Calculated properties

optB88-vdW//rev-vdW-DF2 gives the reaction SiCl3N(C(CH3)(NCH3))(CH3)* → SiCl2N(C(CH3)(NCH3))(CH3)* + Cl* on Ru/Si-terminated CsCl-type RuSi(110) (remark: the same calculation in rev-vdW-DF2 missed its lab check) an ETS relative to the gas-phase reactant of -0.06 eV. RPBE//rev-vdW-DF2 predicts that SiCl2(CH3)2* dissociation into SiCl2CH3* and CH3* on Ir(111) (remark: a lower path, on which other bonds change too, may exist; further bonds break past the saddle) has an ETS relative to the gas-phase reactant of 2.00 eV. RPBE//rev-vdW-DF2 gives the reaction CO2* → CO* + O* on Ru(0001) precovered with 5.9 CO per nm² (1.02 nm² surface supercell) (remark: any barrier to entering the layer is left out) an ETS relative to the gas-phase reactant of 0.90 eV. optB88-vdW//rev-vdW-DF2 gives the reaction MoCl5* → MoCl4* + Cl* on Mo(110) precovered with 8.0 Cl per nm² (1.12 nm² cell) (remark: the same calculation in rev-vdW-DF2 missed its lab check on clean surfaces' barriers; the barrier may be too high, as the path starts above the reactants' lowest state; the layer rearranges into a higher form than its reference, and a lower one may exist; the barrier may be too low, as DFT didn't follow the whole path; any barrier to entering the layer is left out) an ETS relative to the gas-phase reactant of -0.59 eV. optB88-vdW//rev-vdW-DF2 predicts that O2* dissociation to 2 O* on Si-terminated tetragonal MoSi2(112) in the presence of preadsorbed oxygen (12.1 atoms/nm²) (1.24 nm² surface supercell) (remark: the same calculation in rev-vdW-DF2 missed its lab check on clean surfaces' barriers; the layer has a lower arrangement that the search missed; the surface itself rearranges; the layer rearranges into a higher form than its reference, and a lower one may exist; may include a further rebuilding of the surface; the path may rise further; any barrier to entering the layer is left out; only an estimate, as no saddle converged) has an ETS relative to the gas-phase reactant of -2.26 eV. RPBE//rev-vdW-DF2 gives the reaction Ni(CH2CHCH2)(Cp)* → Ni(CH2CHCH)(Cp)* + H* on Al/Ni-terminated NiAl(110) precovered with 2.1 CH2CHCH2 per nm² (0.94 nm² surface supercell) an ETS relative to the gas-phase reactant of 1.95 eV and an ETS(covered) − ETS(clean), both relative to the gas phase of 0.38 eV. rev-vdW-DF2 gives AlH2(Me-amd)* decomposition to AlH2* and Me-amd* over Al/Ir-terminated IrAl(110) (Me-amd: N,N'-dimethylacetamidinate) (remark: this method missed its lab check; the barrier may be far too high, as the path may not begin at the reactant's lowest pose; DFT didn't follow the whole path) an ETS relative to the gas-phase reactant of -2.14 eV. optB88-vdW//rev-vdW-DF2 gives the reaction Cu(hfac)2* → Cu(CF3C(O)CC(CF3)O)(hfac)* + H* on Al-terminated θ-CuAl2(001) precovered with 2.7 CH3 per nm² (1.83 nm² cell, hfac: hexafluoroacetylacetonate) (remark: the same calculation in rev-vdW-DF2 missed its lab check on clean surfaces' barriers; the barrier may be too high, as the path starts above the reactants' lowest state; the surface itself rearranges) an ETS relative to the gas-phase reactant of -4.12 eV and an ETS(covered) − ETS(clean), both relative to the gas phase of 0.34 eV. RPBE//rev-vdW-DF2 predicts that the reaction Rh(acac)(cod)* → Rh(CH3C(O)CHC(CH2)O)(cod)* + H* on Rh(111) precovered with 2.5 CH3 per nm² (1.57 nm² cell, acac: acetylacetonate, cod: 1,5-cyclooctadiene) (remark: the search may have missed a lower arrangement of the layer; any barrier to entering the layer is left out) has an ETS relative to the gas-phase reactant of 0.90 eV. RPBE//rev-vdW-DF2 predicts that BCl3(ads) → BCl2(ads) + Cl(ads) on the Cu(111) surface has an ETS relative to the gas-phase reactant of 0.95 eV. RPBE//rev-vdW-DF2 predicts that loss of one F atom from adsorbed SiFI₃ to the surface, forming SiI₃* and F*, on Si-terminated TiSi₂ (C54) (111) (remark: the path may rise further; only an estimate, as no saddle converged; further bonds break past the saddle) has an ETS relative to the gas-phase reactant of 0.79 eV.